{"formula": "Zn6Cu2Ag2LuLa", "sg": "No. 44", "xc": "r2SCAN+SOC", "density of states within about 0.4 eV of the Fermi level [states/eV per atom]": 0.445}
{"formula": "tungsten trisulfide (WS3)", "sg": "No. 51", "xc": "HSE06", "remark": "doubtful: it relaxed to a cell whose proportions differ from the given one's by over 8%", "density of states within about 0.4 eV of the Fermi level [states/eV per atom]": 0.154, "highest zone-centre vibration of the computed cell [cm⁻¹]": 571.0}